Calculated properties

* O-vacancy–2H complex near the interface of an amorphous Al2O3 overlayer on monolayer MoS2, z = 1.5 Å into amorphous Al2O3, with z = 0 at interface 1: HSE06+D3(BJ) (remark: one site in one model; includes a wider rearrangement of the stack; a lower structure may be missing; the passivant doesn't stay bonded at the defect; an unsure charge correction; not checked against measurements) passivation reaction energy (negative if exothermic) exchanging atoms with H2 molecules (Fermi level at mid-gap of monolayer MoS2) -1.41 eV
* single adatom of Ti at a step of type A (square microfacet) on Al(111): r2SCAN+rVV10 (remark: the adatom is metastable, as it's lower once it enters or rearranges the surface) distance to the nearest Al atom (at the step's foot) 2.68 Å, magnitude of its Hirshfeld spin moment (at the step's foot) 1.68 μB
* the aqueous conversion of [GeF(H2O)2]⁺ (trigonal pyramidal, singlet) to [GeF(H2O)3]⁺ (seesaw, singlet), balanced by liquid water: PBE0-D3(BJ)/SMD//B3LYP-D4 with no outer waters (remark: not checked against measurements) standard Gibbs energy change at 25 °C 4.3 kJ/mol
* niobium trialuminide (No. 139), cobalt diffusing by the vacancy mechanism, Al-site substitutional–vacancy pair, vacancy also on the Al site: RPBE on r2SCAN geometries (remark: the same calculation in r2SCAN missed its lab check) activation energy of diffusion at a fixed vacancy concentration 1.30 eV
* amorphous In-Zn oxide (In:Zn = 1:2), Zn atom (bonded to 4 O; 3.77 Å from the defect) at two interstitial H from a split H2 (charge 0; as one H on metal and a hydroxyl; the metals nearest to either H are Zn at 1.6 Å, Zn at 2.4 Å, Zn at 2.4 Å, Zn at 2.5 Å and In at 2.6 Å): DFT (r2SCAN) (remark: not checked against measurements; a learned potential made the glass; with the core hole its sign may differ) initial-state Zn 1s binding-energy shift (relative to its element's mean in the defect-free film) -0.12 eV, initial-state Zn 1s binding-energy shift (relative to the same atom without the defect) -0.07 eV
* oxygen vacancy (V_O) in the vicinity of the HfO2/GaN(0001) interface, HfO2/GaN interface #2 (N-polar, (000-1)), 2.1 Å on the amorphous HfO2 side, bonded to 3 Hf, EF at the valence-band top of GaN, O2 molecules as reference: HISS (remark: one site in one model; a lower structure may be missing; not checked against measurements) formation energy (charge +2) 0.78 eV
* polar Pca2₁ phase of ZrO2 with 6.25 cat.% La and compensating vacancies on 1.56% of O sites, (001) layer under equibiaxial strain of -2%, one Zr30La2O63 special quasi-random cell, domain-wall-free switching through Pbcm with oxygen displaced across the cation layers: r2SCAN+rVV10 (remark: not checked against measurements) switching barrier 115.6 meV per formula unit, energy of the reversed state relative to the start, with the dopants left in place 4.9 meV per formula unit, spontaneous polarization (half the charge switched along c) 63.5 μC/cm²
* a-SiO2 surface with an areal OH density of 4.1 × 10¹⁴ cm⁻², reaction O-H* + SiMe(NMe2)3 → O-SiMe(NMe2)2* + HNMe2 (first ligand exchange), 1.45 nm² supercell: r2SCAN+rVV10 (remark: one patch of a glass that a learned potential made; so low a frequency is only rough) lower bound on the transition state's imaginary frequency 108 cm-1
* wet-etch step hydrolysing the Si-H bond of SiH2(GeH3)-H (SiGe cluster model) with water and assisting NH3, with 3 extra explicit water molecules and 1 M etchant, via an associative route: B3LYP-D4/C-PCM (remark: this method missed its lab check) Gibbs energy rise at 25 °C (between the two points that set ωB97M-V's barrier) 104.9 kJ/mol
* fluorinated wurtzite ZnO(10-10) slab, 11.9 F per nm², F atom (in F6W; bonded to W; one of 2 alike) of reacted WF6 (split into F5W (on O and Zn) and F (on Zn)), at a coverage of 0.75/nm²: HSE06 ΔSCF on r2SCAN+rVV10 geometries (remark: its lab check passed, but had no case like this; the surface is metastable, as it has a lower form; other products may be lower; less sure, as electrons probably drifted into a level that the hole pulls down) core-level F 1s binding energy (from the vacuum level of the adsorbate-free surface, calibrated to one measured line) 692.26 eV
* [Sn(C2H4NO2)(OH)3(H2O)] = [Sn(C2H4NO2)(OH)4]⁻ + H⁺ in aqueous solution, ligand, in any protonation state: glycinate: PBE0-D3(BJ)/SMD//B3LYP-D4 with 12 explicit outer waters (remark: the same calculation in ωB97M-V/SMD missed its lab check; the method's mean absolute error on like measurements is 2.2 log units) pKa at 25 °C 4.0
* bare Cu(100) substrate, ordered monolayer of the carboxylic acid C7H5F9O2 (R-COOH → RCOO* + ½ H2, R = 1H,1H,2H,2H-perfluorohexyl), 2.63 × 10¹⁴ molecules/cm², 1 per cell: r2SCAN+rVV10 on rev-vdW-DF2 geometries (remark: not checked against measurements) reaction energy per molecule (from the uncoated surface and the gas, negative if favourable) -1.68 eV, work function of the uncoated surface 4.67 eV
* gas-phase protolysis Ti(CH3)2Cp2 + HI → Ti(CH3)Cp2I + CH4: ωB97X-D3(BJ) Ti-I distance (new bond in the first product) 2.69 Å, Ti-I Mayer bond order (new bond in the first product) 1.02, Hirshfeld charge on the Ti in the first product 0.29 e, H-C distance (new bond in the second product) 1.10 Å, H-C Mayer bond order (new bond in the second product) 1.00
* divanadium nitride (No. 162), potassium diffusing by the vacancy mechanism, V-site substitutional–vacancy pair, vacancy also on the V site: DFT (r2SCAN) Bader charge of K (at the transition state) 0.51 e, magnetic moment of K (at the transition state) 0.01 μB, relaxation volume (at the transition state) 9.2 Å³, shortest K-N distance (at the transition state) 2.33 Å, shortest K-V distance (at the transition state) 2.55 Å
* gas-phase dissociative ionization e⁻ + BH2(SMe) → BH2 + SMe⁺ (rearranged) + 2 e⁻: CCSD(T)//ωB97X-D3(BJ) (remark: not checked against measurements) thermochemical threshold energy at 0 K 12.63 eV
* glassy Hf2Si2O5N2, reaction Si-O + H2 → Si-H + H-O of one molecule with one Si-O bond, attack at the Si of one SiO1N3 unit, 1.63 Å bond taken as typical, leaving O shared by 2 Si with a bridging angle of 132°: r2SCAN+rVV10 (remark: this method missed its lab check on reaction energies; a learned potential made the glass; the search is unsure in glasses with a metal; the attacked bond doesn't fully break) reaction energy (from the free gas and the empty glass, negative if favourable) 1.74 eV
* added boron atom in amorphous WSi2, in one cell, at the highest saddle of the easiest endless path, with nearby atoms Si 2.07, Si 2.10, Si 2.11, Si 2.16, W 2.18 Å away, without zero-point energy: PBEsol on rescaled r2SCAN geometries (remark: not checked against measurements; for H in metallic glasses such barriers are mostly above the measured ones; a learned potential made the glass) activation energy of permeation (per atom, from α-rhombohedral B) 1.53 eV
* aqueous reaction with reactants CH3C(O)OOH and SiH3(OH) and products CH3COOH and SiH2(OH)2, un-ionized molecules at 1 M in pure water, without explicit solvation: r2SCAN-D4/SMD//B3LYP-D4 (remark: checked against only a few measurements) Gibbs energy of reaction at 25 °C -432.1 kJ/mol
* Nb4N3 (No. 139), O bound to the N vacancy, energetically most favorable N site: r2SCAN+rVV10 on rescaled r2SCAN geometries (remark: not checked against measurements; the lowest interstitial has a host atom off its site, which may take a high barrier to reach; in the undisturbed crystal it would dissolve less, bind to vacancies more strongly and perhaps move faster) log10 of the vacancies per host atom needed to trap half of the O (100 °C) -15.4, log10 of the vacancies per host atom needed to trap half of the O (400 °C) -8.5, log10 of the vacancies per host atom needed to trap half of the O (800 °C) -5.3
* Ir growth on Ir(211) by thermal ALD with alternating pulses of Ir(C2H4)2(acac) and CH3OH, doses: 10 Pa for 2 s then 100 Pa for 10 s, with 5 s purges, acac: acetylacetonate: a mean-field microkinetic model on RPBE//rev-vdW-DF2 (worse than guessing on published processes) (remark: this model missed its lab check; every site acts as a step edge in the model; the model has no sink for the precursor's carbon, so any that stays limits growth; no growth of Ir, with solid C favoured; that may be false, as this functional puts deposition too far uphill) net Ir growth per cycle (100 °C) 0.015 atoms/nm², net Ir growth per cycle (200 °C) 0.011 atoms/nm², net Ir growth per cycle (300 °C) 0.011 atoms/nm², net Ir growth per cycle (400 °C) 0.012 atoms/nm²
* Fe(110) with an adatom, reaction Fe* + 2 HCl(g) + PMe3(g) → FeCl2(PMe3)(g) + H2(g) at the added Fe atom (originally bonded to 4 Fe), 1.44 nm² cell: r2SCAN+rVV10 (remark: not checked against measurements) overall reaction energy per atom removed -1.51 eV
* bixbyite indium sesquioxide, C_O-H_i associate, N↑ − N↓ equivalent to 1 μB at q = +2 and 0 μB at q = +1: DD-r2SCAN (remark: it has rearranged away from the named sites; one charge is never the lowest (negative U); a lower electronic state was found; the host also self-traps holes; such barriers missed their lab check, and real ones can be far lower) classical capture barrier from the configuration-coordinate curves (hole capture at charge +1) 0.84 eV, Marcus capture barrier (hole capture at charge +1) 0.59 eV
* polar Pca2₁ phase of Hf0.25Zr0.75O2 with 6.25 cat.% Al and compensating vacancies on 1.56% of O sites, unstressed, one Zr23Hf7Al2O63 SQS, uniform polarization inversion, SA-type oxygen displacement across the cation planes, Pbcm structure on the path: HSE06 on r2SCAN+rVV10 geometries (remark: not checked against measurements) switching barrier 163.8 meV per formula unit
* IGZO (No. 10), Li_Zn-Zn_Ga associate, Ga and Zn ordered in rows, charge -1, spin 1/2, about C1 symmetry, nucleus: In with 6 O at 2.14 to 2.25 Å, 3.11 Å from the atom with the most spin: r2SCAN on HSE06 geometries quadrupole coupling eQVzz/h of ¹¹⁵In 185 MHz, net spin on the atom (in its Voronoi cell) -0.002 electrons